First-principles data

When Ba₂LaTaO₆ (R3̄) is calculated with SevenNet-0+D3(BJ) (machine-learned potential), the atomic volume is 16.3 A^3/atom.
We ran HSE06 on GaBP₂ (P4̄m2) and found that its atomic volume is 15.6 A^3/atom.
We ran rVV10 on Ti₂PS₂ (C2/m) and found that its atomic volume is 18.1 A^3/atom.
We ran MACE-MPA-0+D3(BJ) (machine-learned potential) on RbNa₂SbO₄ (I4̄2m) (+3% biaxial strain in the (001) plane) and found that its atomic volume is 17.6 A^3/atom.
When PbZn₄SSe₄ (I4̄m2) is calculated with WC, the atomic volume is 24.9 A^3/atom.
We ran rVV10 on TaNbIn (I4mm) and found that its atomic volume is 19.9 A^3/atom.
When HfZr₂Ti₃Nb₃Ga₃ (Cmm2) is calculated with HSE06, the atomic volume is 18.1 A^3/atom.
We ran HSE06+D3(BJ) on Ti₂Sn₃S₇Se₃ (P3m1) (-0.75% uniaxial strain along [11-20]) and found that its atomic volume is 21.1 A^3/atom.
When RbNaCdSnCl₆ (R3) is calculated with PET-MAD-S 1.6 (machine-learned potential), the atomic volume is 28.9 A^3/atom.
We ran HISS+SOC on Co₂TiSi₂ (I4/mmm) and found that its atomic volume is 12.2 A^3/atom.
When CdLa₂N₂ (I4/mmm) is calculated with optB86b-vdW, the atomic volume is 19.4 A^3/atom.
We ran HSE12s+SOC on Cs₂K₂OAt₂ (I4/mmm) and found that its atomic volume is 42.9 A^3/atom.